DFT results

Q: What does LAK on r2SCAN geometries give for an O atom (bonded to 2 In and 1 Zn; to 2 In and 2 Zn without the defect; 2.99 Å from the defect) at an O vacancy with one H 3.9 Å away (charge -1; as H on metal; the missing O was bonded to 2 In and 1 Zn; the metals nearest to the vacant site are Ga at 1.1 Å, Zn at 1.8 Å, Zn at 2.0 Å, In at 3.3 Å and Zn at 3.4 Å) in amorphous In-Ga-Zn oxide (In:Ga:Zn = 3:1:1) (remark: such values missed their lab check; a learned potential made the glass; it may ionize in a larger cell; metals trap two of the electrons, and in HSE06 such forms are almost never as stable as charge +1)?
A: The quadrupole coupling C_Q of ¹⁷O is -3.53 MHz.

Q: What does r2SCAN on HSE06 geometries give for Lu on Hf's site next to interstitial Li in monoclinic HfO2 in P21/c (charge +1, spin 1/2, about C1 symmetry, nucleus: O with 3 Hf at 2.06 to 2.14 Å, 2.65 Å from the atom with the most spin) (remark: in a test radical the isotropic part was over 25% off the all-electron value)?
A: The isotropic ¹⁷O hyperfine coupling a is -11.7 MHz and the axial ¹⁷O hyperfine coupling b (A∥ = a + 2b) is -14.3 MHz.